compound, space group, functional, rms displacement u_rms of N along [100] at T = 298 K [Å], root mean square displacement (RMSD) of N along the crystallographic b axis at 298 K [Å], √⟨u_c²⟩ of N at 298 K [Å], rms displacement u_rms of Te along [100] at T = 298 K [Å], root mean square displacement (RMSD) of Te along the crystallographic b axis at 298 K [Å], √⟨u_c²⟩ of Te at 298 K [Å]
Ca₄SbNTe, Cmcm, r2SCAN+rVV10, 0.078, 0.100, 0.078, 0.097, 0.088, 0.098